DFT results

Within DFT-r2SCAN, SrGeO3 (space group R-3) is found to have an electron density of states mass of 0.40 m_e, an effective density of conduction states at 300 K of 6.3e+18 per cm³, a distance to the next conduction band of 2.48 eV, a hole mass of 3.0 m_e, a hole density of states mass of 12 m_e and an effective density of valence states at 300 K of 1.1e+21 per cm³.
Within DFT-r2SCAN, Sc4OsCl4 (space group C2/c) is found to have an electron density of states mass of 5.5 m_e, an effective density of conduction states at 300 K of 3.3e+20 per cm³, a distance to the next conduction band of 0.01 eV, a hole mass of 3.6 m_e, a hole density of states mass of 8.0 m_e and an effective density of valence states at 300 K of 5.7e+20 per cm³.
Within DFT-r2SCAN, AgCrTiS4 (space group I212121) is found to have an electron density of states mass of 0.53 m_e, an effective density of conduction states at 300 K of 9.7e+18 per cm³, a distance to the next conduction band of its spin of 0.07 eV, a hole mass of 0.43 m_e, a hole density of states mass of 0.54 m_e and an effective density of valence states at 300 K of 9.9e+18 per cm³.
Within DFT-r2SCAN, Na3CuO2 (space group Ibam) is found to have an electron density of states mass of 0.79 m_e, an effective density of conduction states at 300 K of 1.8e+19 per cm³, a distance to the next conduction band of 1.50 eV, a hole mass of 1.5 m_e, a hole density of states mass of 2.0 m_e and an effective density of valence states at 300 K of 7.3e+19 per cm³.
Within DFT-r2SCAN, Na2O2 (space group P-62m) is found to have an electron density of states mass of 0.85 m_e, an effective density of conduction states at 300 K of 2e+19 per cm³, a distance to the next conduction band of 0.57 eV, a hole mass of 3.5 m_e, a hole density of states mass of 5.8 m_e and an effective density of valence states at 300 K of 3.5e+20 per cm³.
CsTbZnTeSe2 (space group Cmcm) was studied in r²SCAN+rVV10, where its electron density of states mass equals 0.77 m_e, its effective density of conduction states at 300 K equals 1.7e+19 per cm³, its distance to the next conduction band equals 0.26 eV, its hole mass equals 0.48 m_e, its hole density of states mass equals 0.82 m_e and its effective density of valence states at 300 K equals 1.9e+19 per cm³.
Within DFT-r2SCAN, Cs3TlNp2O9 (space group P-3m1) is found to have an electron density of states mass of 33 m_e, an effective density of conduction states at 300 K of 4.7e+21 per cm³, a distance to the next conduction band of 0.00 eV, a hole mass of 1.5 m_e, a hole density of states mass of 1.4 m_e and an effective density of valence states at 300 K of 4.1e+19 per cm³.
Within r²SCAN+rVV10, Ba2BiAlS5 (space group Cmc21) is found to have an electron density of states mass of 2.1 m_e, an effective density of conduction states at 300 K of 7.7e+19 per cm³, a distance to the next conduction band of 0.00 eV, a hole mass of 1.5 m_e, a hole density of states mass of 2.5 m_e and an effective density of valence states at 300 K of 1e+20 per cm³.